r²SCAN+rVV10 predicts that 2H-VS2 (space group P63/mmc) has a bulk modulus of 48 GPa.
hybrid DFT (HSE06) predicts that tetragonal FMgPSr (space group P4/nmm) has a computed least direct gap of 2.47 eV, a computed band gap with spin-orbit coupling of 2.45 eV, a density of 3.38 g/cm³ and an energy above competing phases of 30 meV/atom.
DFT (r2SCAN) gives hexagonal C3CrTi2 (space group P6_3/mmc) a bulk modulus of 267 GPa.
DFT (r2SCAN) gives triclinic AlGeSi8Ti5 (space group P-1) a formation energy of -0.48 eV/atom.
DFT (r2SCAN) predicts that tetragonal Ca3Ga2O12Sn3 (space group I4_1/acd) has a magnetic moment of 0.00 μB/atom.
hybrid DFT (HSE06) gives orthorhombic AlCrO8Ta2 (space group Imm2) a magnetic moment of 0.00 μB/atom.
r²SCAN+rVV10 predicts that orthorhombic MgN3RbW (space group Cmcm) has a density of 6.63 g/cm³, an energy above competing phases of 61 meV/atom and a cohesive energy of 5.04 eV/atom.
DFT (r2SCAN) predicts that the neutral point defect V_Cu in monoclinic AgCu2KNa2P2 (space group P2/c) has a change of the net moment by a vacancy of 0.64 μB.
hybrid DFT (HSE06) predicts that orthorhombic CrGaO4 (space group Cmcm) has a computed band gap of 2.21 eV.
BEEF-vdW, on RPBE's structures predicts that an orthorhombic Nb5Si4(010) slab (space group Pnma) (slab: large) has an adsorption energy of H by BEEF-vdW of -0.37 eV.
DFT (r2SCAN) gives wurtzite-derived zinc antimony nitride (space group Cmc2_1) a shear modulus of 70 GPa and a Young's modulus of 181 GPa.
DFT (r2SCAN) predicts that tetragonal AlLaN2 (space group P4/nmm) has a density of 6.09 g/cm³, an energy above competing phases of 106 meV/atom and a cohesive energy of 5.76 eV/atom.
r²SCANh predicts that orthorhombic Cu3S2Se2V (space group Cmm2) has a magnetic moment of 0.00 μB/atom.
r²SCAN+rVV10 predicts that orthorhombic Cd31RhSe8Te24 (space group Cmm2) has a shear modulus of 14 GPa and a Young's modulus of 38 GPa.
hybrid DFT (HSE06) gives alpha-zinc dichloride a computed band gap of 5.70 eV.
the study of adsorption in HSE06+D4 (starting from r²SCAN's structures) gives a rhombohedral BO3Rh(10-14) slab (space group R-3c) (slab: large) an adsorption energy of OH by HSE06+D4 of 0.50 eV.
DFT (r2SCAN) gives an orthorhombic Ba5NiPd3Zn(041) slab (space group Cmc2_1) (no spin) a surface energy of 0.33 J/m2.
DFT (r2SCAN) predicts that rhombohedral AuPt3Sb8 (space group R-3) has a mean energy of a set of vacancies of 1.74 eV.
r²SCAN+rVV10 predicts that trigonal Ca2F6Pb (space group P-3m1) has a density of 5.10 g/cm³, an energy above competing phases of 25 meV/atom and a cohesive energy of 5.13 eV/atom.
hybrid DFT (HSE06) predicts that Ge (space group I-43m) has a computed band gap of 1.60 eV.
DFT (r2SCAN) predicts that Hf2N2Po (space group P63/mmc) has a bulk modulus of 136 GPa.
DFT (r2SCAN) gives orthorhombic Er3Si4Zn4 (space group Immm) (remark: 4f moments left out) a magnetic moment of 0.00 μB/atom.
DFT (r2SCAN) predicts that cubic Co16Ge7Zr6 (space group Fm-3m) has a magnetic moment of 0.00 μB/atom.
DFT-PBEsol gives Hf2Nb3BeGeSi2 (space group Pnma) a magnetic moment of 0.00 μB/atom.
r²SCAN+rVV10 gives a trigonal GeTe2Zn(11-23) slab (space group P3m1) a surface energy of 0.49 J/m2.
hybrid DFT (HSE06) gives tetragonal Cu2NiSiTe4 (space group I-42m) (remark: the magnetic order is undecided) a magnetic moment of 0.00 μB/atom.
DFT (r2SCAN) gives trigonal Al3Be2N6P (space group P31m) a magnetic moment of 0.00 μB/atom.
derived from HSE06, and from the study of self-trapping (r²SCAN, with the carrier's self-interaction removed), with any spin-orbit correction predicts that triclinic F13H15O19Zn16 (space group P1) has a computed band gap, with any spin-orbit shift, less the depth of the self-trapped hole's level of 1.29 eV.
r²SCAN+rVV10 predicts that a monoclinic F5K2OSb(001) slab (space group Cm) has a surface energy of 0.30 J/m2.
r²SCAN+rVV10 predicts that orthorhombic Cr8P8RbSr5 (space group Amm2) has a bulk modulus of 31 GPa.
r²SCAN+rVV10 gives monoclinic AgCa2GaTe4 (space group P2_1/m) a formation energy of -1.00 eV/atom.
DFT (r2SCAN) gives monoclinic Ac2S7Si2 (space group P2_1/c) a volume of 26.1 Å³/atom.